Simulation summary

formula & space group & functional & computed least direct gap [eV] \\
\hline
CaSe2 & Pnnm & DFT-PBE & 1.50 \\